First-principles data

Q: What does DFT-PBEsol give for Si incorporated on the Cu sublattice in AlCu (space group C2/m, No. 12) (4i Wyckoff site of Cu, closest atom Al at a distance of 2.49 Å, unit cell with β = 125°) (remark: not checked against measurements)?
A: The formation energy relative to that of Si's most stable site (extreme Cu-rich limit, where a native defect costs no energy) is 0.94 eV, the formation energy relative to that of Si's most stable site (extreme Al-rich limit, where a native defect costs no energy) is 0.16 eV and the formation energy relative to that of Si's most stable site (chemical potentials midway between their two extremes) is 0.47 eV.